DFT results

Q: What does GGA-PBEsol give for VWTc₂ in Fm3̄m?
A: The bulk elastic modulus is 303 GPa.

Task: estimate the r²SCAN result for Ca₂MgSiF₂ in P6₃/mmc.
Answer: bulk elastic modulus 52 GPa

Task: estimate the r2SCAN+rVV10 result for SrCdSi in F4̄3m.
Answer: bulk elastic modulus 44 GPa

Q: What does r²SCAN give for La₄AsS₃ in I4/mmm?
A: The bulk elastic modulus is 80 GPa.